Crystal & Symmetry & Theory & Cell volume per atom [Å3/atom] \\
\hline
orthorhombic PaVB2 & Pnma, #62 & DFT (r2SCAN) & 12.5 \\
tetragonal LiTlPb2 & P4/mmm, #123 & DFT (r2SCAN) & 27.2 \\